Computed values

Crystal; Space group; System; Functional; Result
HfZr5TiN7; Cm; -; PBEsol; N(E) within ~0.4 eV of E_F 0.339 states/eV per atom
Hf2TaS4Te2; P3m1; point defect Sb_Te (next to 3 Ta), 1-in-8 replacement; rVV10; N(E) within ~0.4 eV of E_F 0.376 states/eV per atom
ScPd14Ag; P4/mmm; -; r2SCAN; N(E) within ~0.4 eV of E_F 1.139 states/eV per atom
Y4SiSeS2; P2/m; point defect V_S^{0} (site 1 of 2), 32-atom host supercell; r2SCAN+SOC; N(E) within ~0.4 eV of E_F 0.342 states/eV per atom
FeRh2S4; I41/amd; neutral C interstitial, 28-atom cell; BLYP; N(E) within ~0.4 eV of E_F 0.573 states/eV per atom
NbRh; P4/mmm; point defect Bi_Nb, 1-in-16 replacement; SG4; N(E) within ~0.4 eV of E_F 0.813 states/eV per atom
LaAg2Sn2; P4/nmm; point defect In_Sn (4-fold site), with 25% indium; r2SCAN; N(E) within ~0.4 eV of E_F 0.371 states/eV per atom
SnGe2; Cm; point defect Sb_Ge (site 6 of 8), 1-in-24 replacement; BLYP; N(E) within ~0.4 eV of E_F 0.194 states/eV per atom
Sc5Sb4Bi; Immm; point defect Sc_i^{0}, 30-atom host supercell; r2SCAN+SOC; N(E) within ~0.4 eV of E_F 0.392 states/eV per atom
FeSi-type PtAl; -; point defect Mg_Al, with 25% magnesium; r2SCAN; N(E) within ~0.4 eV of E_F 0.348 states/eV per atom
La8Ge5Sb; I-4; -; r2SCAN; N(E) within ~0.4 eV of E_F 0.606 states/eV per atom
D019 MoCo3; P63/mmc; point defect Sb_Mo, 1-in-6 replacement; LDA; "N(E) within ~0.4 eV of E_F 1.068 states/eV per atom; M_tot per cell 0.006 Bohr magnetons; maximum spin magnetic moment on a single atom 0.000 Bohr magnetons"
Cr23C6; Fm-3m; point defect Re_Cr (12-fold site), 1-in-23 replacement; r2SCAN+rVV10; N(E) within ~0.4 eV of E_F 0.775 states/eV per atom
Co3Si; P63/mmc; Ga substituting for Si, 1 in 6; optB88-vdW; "N(E) within ~0.4 eV of E_F 1.420 states/eV per atom; electron spin polarization in an energy window around E_F -45.84 %; M_tot per cell 17.59 Bohr magnetons; maximum spin magnetic moment on a single atom 1.031 Bohr magnetons"
Nb4VN5; P-6m2; point defect O_N (site 2 of 3), 1-in-20 replacement; HSE06; N(E) within ~0.4 eV of E_F 0.069 states/eV per atom
Zr2CuAs4; P-4m2; point defect Zr_Cu^{0}, 28-atom host supercell; HISS; N(E) within ~0.4 eV of E_F 0.239 states/eV per atom